- LiMn31Si8B12 (Pm): r²SCAN rigidity modulus 115 GPa, elastic modulus 272 GPa
- CaMg7Ni2O10 (C2/m): r2SCAN+U+rVV10 rigidity modulus 123 GPa, elastic modulus 297 GPa
- Li2MgSiTe3Se (Pc): r²SCAN rigidity modulus 13 GPa, elastic modulus 33 GPa
- Nb3Fe3Al2 (R-3m): r²SCAN rigidity modulus 86 GPa, elastic modulus 220 GPa
- Re2TcI9 (P2_1/m): r2SCAN+rVV10 rigidity modulus 8 GPa, elastic modulus 20 GPa
- Cr8PaTiSn7As7O48 (C2): r2SCAN+U rigidity modulus 115 GPa, elastic modulus 293 GPa
- SnV2CS2 (P-3m1): PBEsol rigidity modulus 36 GPa, elastic modulus 99 GPa
- Co7NiSi16 (Fm-3m): r²SCAN rigidity modulus 82 GPa, elastic modulus 217 GPa
- Zr3Co4Ge4 (Immm): r²SCAN rigidity modulus 99 GPa, elastic modulus 244 GPa
- NaZr2N3 (I4/mmm): r²SCAN rigidity modulus 44 GPa, elastic modulus 122 GPa
- mercury(II) chromate (Cmcm): r2SCAN+U rigidity modulus 7 GPa, elastic modulus 21 GPa
- Mg24HgZn7O32 (P-42m): r²SCAN rigidity modulus 110 GPa, elastic modulus 271 GPa
- Nb3PbC2S2 (R-3m): r²SCAN rigidity modulus 42 GPa, elastic modulus 115 GPa
- U2V2O9(SeO4)2 (P-1): r2SCAN+rVV10 rigidity modulus 14 GPa, elastic modulus 35 GPa
- Cs4Rb2MgV2PoO8 (P-3m1): r²SCAN rigidity modulus 13 GPa, elastic modulus 34 GPa
- S4O11 (P21): r²SCAN rigidity modulus 4 GPa, elastic modulus 10 GPa